The (101) surface of Y5RuIr4 in P4/mmm (13.3 Å thick) was studied in DFT-HSE06 (remark: doubtful), where its N(E) within ~0.2 eV of E_F equals 0.380 states/eV per atom.
Ta2Rh3 in Fdd2 was studied in HSE12s, where its N(E) within ~0.2 eV of E_F equals 0.501 states/eV per atom.
Within DFT-r2SCAN, a (11-20) film of BaZnGe (about 9 Å thick, with La for the outermost Ba) is found to have a N(E) within ~0.2 eV of E_F of 0.679 states/eV per atom.
Within DFT-HSE06, Ca3RhGa3Ge2 in P-62m is found to have a N(E) within ~0.2 eV of E_F of 0.506 states/eV per atom.